Computed values

According to DFT-r2SCAN, Pt4B (Ccce) has a plasma frequency ω_p of 6.03 eV, a square root of the mean-square Fermi velocity of 7.11 ×10⁵ m/s, a resistivity–mean free path product (ρλ) of 10.2 ×10⁻¹⁶ Ω m², an ω_p,min of 5.79 eV, a maximum plasma frequency of 6.17 eV and a resistivity × MFP along the best axis of 9.79 ×10⁻¹⁶ Ω m².